DFT results

Formula  System  Method  Remark  Harmonic vibrational frequency [cm^-1]
low-cristobalite SiO2(101) (single-silanol coverage: 4.9 nm⁻²)  band of the bend of OH bonded to Hf (the higher in wavenumber of 2 such; one mode per cell) at the reacting site after the step O-Hf(NEtMe)(OH)2* + H2O → O-Hf(OH)3* + HNEtMe (earlier: Hf(NEtMe)4 binds at O-H and loses NEtMe as HNEtMe, then H2O replaces the grafted group's NEtMe with OH, releasing HNEtMe (twice)), cell area 1.6 nm²  r²SCAN+rVV10  such values missed their lab check in r2SCAN+rVV10; the product may have lower forms; less sure, as it couples to atoms that were held  745